PBEsol ΔSCF on r2SCAN+rVV10 geometries gives a surface Ge atom (bonded to 3 Ge, and to Si of the adsorbate; 0.5 Å below the adsorbate-free surface's top heavy atom) beside reacted SiI4 (split into I2Si (on Ge) and 2 × I (on Ge)) on unpassivated germanium (100) in the p(2×2) tilted-dimer structure (0.78 nm⁻² coverage) (remark: its lab check passed, but had no case like this; a 3p hole stands in for the 3d one; other products may be lower) a core-level Ge 3d5/2 binding energy (from the vacuum level of the adsorbate-free surface, calibrated to one measured line) of 33.59 eV and a core-level Ge 3d5/2 binding-energy shift (relative to the substrate's own line) of -0.23 eV.